DFT results

compound	space group	case	theory	calculated largest E_g near the Fermi energy [eV]	calculated occupied-unoccupied gap [eV]
AgHgSI	P212121	Br substituting for I, 1 in 8	HISS+SOC	2.939	2.939